DFT results

formula; space group; case; method; remark; result
Sr2Ag2In; C2/c; (010) surface, 9.1 Å film; HSE12s; -; N(E) within ~0.2 eV of EF 0.547 states/eV per atom
PdCu6; R-3m, #166; neutral Pd vacancy, calculated in a cell of 28 atoms; r2SCAN; -; N(E) within ~0.4 eV of EF 0.294 states/eV per atom
Fe4S2TeSe; P4mm, #99; -; PET-OMat-S (machine-learned potential); doubtful: it includes the strain energy of another functional's geometry; energy of mixing ΔE_mix (reference states: Fe2SSe and Fe2STe, both in space group P4mm) -2.584 meV/atom
Mg2Pt3Si; R-3m, #166; neutral Mg-on-Si antisite, calculated in a cell of 24 atoms; vdW-DF3-opt2; -; N(E) within ~0.4 eV of EF 0.240 states/eV per atom
SrCu; P63/mmc; Pd substituting for Cu (site 2 of 2), 1 in 16; PBEsol; -; N(E) within ~0.4 eV of EF 0.581 states/eV per atom
TaNb6In; Pm-3, #200; neutral N at an interstitial site, vs. pure elements, 32 atoms/cell; PBEsol; -; formation enthalpy -1.38 eV
RbK3Cl8; P1, #1; -; PBEsol; -; "theoretical density 2.092 g/cm3; average nearest-neighbor distance 2.662 angstrom; a-axis length 6.262 angstrom; cell length b 6.263 angstrom; c 10.10 angstrom; average distance d_avg from K to the 7 nearest atoms 3.198 angstrom"
Sn2OF5; C2/m, #12; Ge-for-Sn substitution (site 1 of 3), 25% Ge doping; HISS; -; "calculated largest gap near EF 4.411 eV; calculated highest occupied to lowest unoccupied eigenvalue gap 4.411 eV"